Simulation summary

compound	symmetry	system	method	remark	highest Γ-point phonon frequency [cm^-1]
rhombohedral Mg2 S7 Zn5	R3m	-	HSE06 hybrid DFT	without LO-TO splitting	418
monoclinic K1 O2 Rb1 Tl2	Cm	biaxially strained by -0.8% in the (010) plane	r2SCAN meta-GGA	without LO-TO splitting	374